At the DFT-r2SCAN level, O-site Se (Se_O) in alpha-TeO2 shows a net atomic charge of Se from Bader analysis, defect charge state +4 of 1.16 e, a net atomic charge of Se from Bader analysis, defect charge state +2 of 0.22 e, a net atomic charge of Se from Bader analysis, defect charge state 0 of -0.53 e and a net atomic charge of Se from Bader analysis, defect charge state -2 of -0.56 e.